Calculated properties

| Formula | Space group | Functional | Result |
|---|---|---|---|
| MgSn2Te4 | C2/m, no. 12 | DFT (r2SCAN) | electronic band gap at the r2SCAN level without SOC 0.09 eV |
| Ti8C3O3N | R-3m | DFT (r2SCAN) | (ρλ)_max (worst transport axis) 22.8 ×10⁻¹⁶ Ω m² |